DFT results

| formula | symmetry | method | result |
|---|---|---|---|
| ZnCoTa₄ | P4/mcc | r²SCAN | mean Bader basin volume (Ta) 16.6 Å³; mean Bader basin volume (Co) 14.2 Å³; mean Bader basin volume (Zn) 15.4 Å³ |
| ZnNiDy | P6̄2m | r²SCAN | mean Bader basin volume (Dy) 16.6 Å³; mean Bader basin volume (Ni) 18.3 Å³; mean Bader basin volume (Zn) 17.1 Å³ |
| MgLaSb₃ | Pbcm | r²SCAN+rVV10 | mean Bader basin volume (La) 23.5 Å³; mean Bader basin volume (Mg) 6.7 Å³; mean Bader basin volume (Sb) 36.2 Å³ |
| BaCoP₂O₈ | R3̄ | r²SCAN+U | mean Bader basin volume (Ba) 24.1 Å³; mean Bader basin volume (Co) 6.6 Å³; mean Bader basin volume (P) 2.8 Å³; mean Bader basin volume (O) 13.6 Å³ |
| CuMgPtO4 | Imma | r²SCAN+U | mean Bader basin volume (Cu) 9.3 Å³; mean Bader basin volume (Mg) 5.4 Å³; mean Bader basin volume (Pt) 12.3 Å³; mean Bader basin volume (O) 12.9 Å³ |
| Ga₄MgSc | Immm | r²SCAN | mean Bader basin volume (Sc) 12.5 Å³; mean Bader basin volume (Mg) 6.3 Å³; mean Bader basin volume (Ga) 21.8 Å³ |
| CuPdSrSb₂ | P4/nmm | r²SCAN | mean Bader basin volume (Sr) 19.5 Å³; mean Bader basin volume (Pd) 21.9 Å³; mean Bader basin volume (Cu) 16.9 Å³; mean Bader basin volume (Sb) 28.2 Å³ |
| AuCuTe₂ | C2/m | r²SCAN+rVV10 | mean Bader basin volume (Cu) 14.7 Å³; mean Bader basin volume (Au) 24.7 Å³; mean Bader basin volume (Te) 28.0 Å³ |
| C5H5ClN2 | P21/c | r²SCAN+rVV10 | mean Bader basin volume (C) 9.2 Å³; mean Bader basin volume (H) 4.7 Å³; mean Bader basin volume (N) 16.1 Å³; mean Bader basin volume (Cl) 27.6 Å³ |
| SnAg₂SrSe₂S₂ | C2 | r²SCAN+rVV10 | mean Bader basin volume (Ag) 21.4 Å³; mean Bader basin volume (Sr) 20.2 Å³; mean Bader basin volume (Sn) 18.1 Å³; mean Bader basin volume (Se) 31.2 Å³; mean Bader basin volume (S) 28.0 Å³ |
| LuEuLiS₃ | C2/m | r²SCAN | mean Bader basin volume (Li) 3.7 Å³; mean Bader basin volume (Eu) 19.7 Å³; mean Bader basin volume (Lu) 13.6 Å³; mean Bader basin volume (S) 29.9 Å³ |
| RhLa₂Si₃ | P6/mmm | r²SCAN | mean Bader basin volume (La) 21.9 Å³; mean Bader basin volume (Rh) 23.9 Å³; mean Bader basin volume (Si) 20.8 Å³ |
| Rb4Ac3PuO8 | R-3m | r²SCAN+U | mean Bader basin volume (Rb) 26.0 Å³; mean Bader basin volume (Ac) 22.7 Å³; mean Bader basin volume (Pu) 19.8 Å³; mean Bader basin volume (O) 17.4 Å³ |
| CrMg₂Lu₃S₈ | R3̄m | r²SCAN | mean Bader basin volume (Lu) 13.5 Å³; mean Bader basin volume (Mg) 6.7 Å³; mean Bader basin volume (Cr) 10.4 Å³; mean Bader basin volume (S) 31.0 Å³ |
| CuCaGe₂O₆ | C2/c | r²SCAN | mean Bader basin volume (Ca) 11.9 Å³; mean Bader basin volume (Cu) 9.0 Å³; mean Bader basin volume (Ge) 7.8 Å³; mean Bader basin volume (O) 13.8 Å³ |
| Sc3AsS | Pnma | r²SCAN | mean Bader basin volume (Sc) 13.4 Å³; mean Bader basin volume (As) 29.5 Å³; mean Bader basin volume (S) 26.0 Å³ |